| Compound | Space group | Functional | Calculated bandgap [eV] |
|---|---|---|---|
| YNiB2 | Pnma | r2SCAN | 0.00 |